Simulation summary

optB88-vdW//rev-vdW-DF2 gives the reaction Ru(dmpd)2* → Ru(CH3C(CH)CHC(CH2)CH3)(dmpd)* + H* on Ru(0001) precovered with 7.5 NH per nm² (1.59 nm² cell, dmpd: 2,4-dimethylpentadienyl) (remark: the same calculation in rev-vdW-DF2 missed its lab check on clean surfaces' barriers; the barrier may be too high, as the path starts above the reactants' lowest state) an activation barrier from the adsorbed reactant of 0.84 eV and an energy of the transition state relative to the gas-phase reactant of 0.37 eV.
HSE06 on r²SCAN geometries predicts that a Ga atom (neighbours O at 1.87, 1.87, 1.93, 1.96 and 2.09 Å; nearest metal Ga at 2.96 Å; 4.58 Å from the defect) at an O vacancy holding one H (charge 0; as H on metal; the missing O was bonded to 3 Ga; nearest metals Ga at 1.8 Å, Ga at 2.0 Å, Ga at 2.2 Å, Ga at 3.2 Å and Ga at 3.3 Å) in amorphous Ga2O3 (a-Ga2O3) (remark: a learned potential made the glass; this form is never the stable one in HSE06) has a net s spin on the atom (in its PAW sphere) of 0.002 electrons, a net p spin on the atom (in its PAW sphere) of 0.000 electrons and a net d spin on the atom (in its PAW sphere) of 0.001 electrons.
r2SCAN predicts that As_Si in beta-silicon nitride (charge +1, atom: N with 2 Si at 1.76 Å and 1 As at 1.78 Å, 1.8 Å from the defect) has a Bader charge of N (ground state) of -1.95 e and a change in the Bader charge of N (from the perfect crystal) of 0.36 e.
LAK + Boltzmann transport with a constant mean free path gives KNi2In9 (P6/mmm) (r2SCAN structure) (remark: not checked against measurements) a transverse orbital magnetoresistance Δρ/ρ (averaged over three axes, with field times mean free path at 100 T nm) of 3.2 %, a transverse orbital magnetoresistance Δρ/ρ (averaged over three axes, with field times mean free path at 1000 T nm) of 72 %, a longitudinal orbital magnetoresistance Δρ/ρ (averaged over three axes, with field times mean free path at 100 T nm) of 1.4 % and a longitudinal orbital magnetoresistance Δρ/ρ (averaged over three axes, with field times mean free path at 1000 T nm) of 23 %.
RPBE on rescaled r²SCAN geometries gives TiSi2 (titanium disilicide) (Cmcm, No. 63) (remark: not checked against measurements) a bulk ballistic conductance per area at 300 K (along [100]) of 0.357 ×10¹⁵ S/m².
r²SCAN+rVV10 predicts that Mg single atom + V_Se(top) in free-standing 1T-PtSe2 monolayer (remark: not checked against measurements; assumes that the spin changes freely; leaving the opening costs more) has a barrier to pass through the sheet from where it lands (from above) of 1.50 eV and a barrier to pass through the sheet from where it lands (from below) of 1.10 eV.
RPBE on rescaled r²SCAN geometries predicts that a free-standing [2-1-10] NW (diameter 0.47 nm) of Pd2Si (palladium silicide) (P-62m, No. 189) (8 atoms/cell, cell formula Pd5Si3) (remark: this method missed its lab check on elements' work functions; partly reconstructed from the ideal cut) has a work function of 4.04 eV.
transition-state theory on HSE06-D3(BJ)//r²SCAN+rVV10 gives the reaction O-H* + RuO4 → O-RuO3(OH)* at a full inhibitor layer of butanoic acid (bound by nPrCOOH + OH* → C4H7O2* + H2O; 3.4 per nm²), less one molecule per cell, on a-SiO2 with an OH site density of 4.1 sites/nm² (supercell area 1.45 nm², p_gas = 10 Pa) (remark: not checked against measurements; its electronic state is in doubt; one patch of a glass that a learned potential made; the product can fall back, so it assumes a further step that takes 1 s; the slab has a lower form; with estimated vibrations) a log10 of the net rate per site in s⁻¹, ignoring competing reactions (150 °C) of -21.9, a log10 of the net rate per site in s⁻¹, ignoring competing reactions (250 °C) of -20.0 and a log10 of the net rate per site in s⁻¹, ignoring competing reactions (350 °C) of -18.7.